DFT results

compound, space group, system, theory, remark, result
Y2NO, R-3m, "Cl substituting for N, 1 in 7", GGA-PBEsol, -, DOS near EF (about ±0.4 eV) 0.256 states/eV per atom
AlBNP, P3m1, -, MN15-L, -, calculated maximum bandgap in the neighbourhood of the Fermi energy 1.443 eV; calculated E_LUMO − E_HOMO 1.443 eV
Bi2Sn4P, R-3m, -, r²SCAN, -, volume 29 Å³ per atom
Ti2S3Se, Pm, -, optB88-vdW, -, DOS near EF (about ±0.4 eV) 0.270 states/eV per atom
HfCoNiZn, F-43m, -, LDA, -, DOS near EF (about ±0.4 eV) 0.707 states/eV per atom
InTiHf2C, P2/m, "Sc dopant on a Hf site, sublattice concentration 1/12", r²SCAN, -, DOS near EF (about ±0.4 eV) 0.612 states/eV per atom
tungsten dioxide (WO2), Fm-3m, "Sc dopant on a W site, sublattice concentration 1/8", GGA-PBEsol, -, energy of substitution -6.7 eV
NiTaGe, Pnma, "(010) surface, slab thickness = 5.6 Å", GGA-PBEsol, -, WF 4.8 eV
PtSc6Te2, P-62m, "(10-10) surface, slab thickness = 20.1 Å", LDA, -, DOS near EF (about ±0.2 eV) 1.212 states/eV per atom
Al6NiFe5, Cmmm, "(010) surface, slab thickness = 18.1 Å", GGA-PBEsol, doubtful, spin polarization near the Fermi level -53.23 %
GaZnIr2, Fm-3m, "neutral Ga vacancy, relative to the pure elements, supercell of 32 atoms", HSE06, doubtful: it includes the strain energy of another functional's geometry, energy of formation 4.3 eV
L12 Rh3Ta, -, -, r2SCAN+SOC, -, DOS near EF (about ±0.4 eV) 0.577 states/eV per atom
CuKS, P63/mmc, "neutral K vacancy, relative to the pure elements, supercell of 24 atoms", r²SCAN, -, energy of formation 1.7 eV
Ge3Se2O4, P1, -, SevenNet-0 (machine-learned potential), -, GH 16.75 GPa; Young's modulus E in the Hill approximation 41.42 GPa; frequency of the highest optical mode at Γ in the computed cell 779.4 cm^-1; Hill-averaged Poisson ratio 0.236; longitudinal wave speed cL in a polycrystal 3.404 km/s; shear sound speed (polycrystalline) 2.001 km/s
InCuSrS3, Cmcm, -, HSE06, -, calculated bandgap energy 1.6 eV
ordered In0.25Ga0.75As0.25Sb0.75, R3m, -, GGA-PBEsol, -, ΔEf -0.1 eV per atom
SnZn5Sc6, Cmmm, "(010) surface, slab thickness = 14.2 Å", HSE06, -, DOS near EF (about ±0.2 eV) 0.763 states/eV per atom
orthorhombic copper germanium selenide, Imm2, "Br dopant on a Se site (next to 2 Cu and 2 Ge), sublattice concentration 1/15", r²SCAN, -, lattice constant a 4.057 angstrom; cell length b 11.73 angstrom; lattice constant c 5.534 angstrom; average bond length at the dopant site (4 nearest neighbors) 2.768 angstrom; lattice volume change on a per-atom basis 1.740 %
Zn2Hg2Cd3S7, R3m, "P dopant on a S site (next to 3 Cd and 1 Hg), with 3.57% phosphorus", r²SCAN, -, lattice constant a 4.042 angstrom; lattice constant c 70.66 angstrom; average bond length at the dopant site (4 nearest neighbors) 2.466 angstrom; lattice volume change on a per-atom basis -0.152 %
ordered W0.75Mo0.25Se1.5Te0.5, Imm2, "neutral Se vacancy (next to 3 W), relative to the pure elements, supercell of 24 atoms", HSE06, doubtful: it includes the strain energy of another functional's geometry, energy of formation 3.2 eV
manganese hexafluorotitanate (MnTiF6), Fm-3m, -, r2SCAN+rVV10, -, calculated maximum bandgap in the neighbourhood of the Fermi energy 1.663 eV; calculated E_LUMO − E_HOMO 1.663 eV
SnAu2BaS4, I222, "O dopant on a S site, sublattice concentration 1/16", r²SCAN, -, energy of substitution -0.7 eV
ordered Zr2Ge0.5Si0.5, P4/mcc, "(101) surface, slab thickness = 4.1 Å", r²SCAN, -, DOS near EF (about ±0.2 eV) 0.962 states/eV per atom
Cr2Sr3O8, R-3m, -, r²SCAN, -, DOS near EF (about ±0.4 eV) 0.380 states/eV per atom; spin polarization near the Fermi level 100 %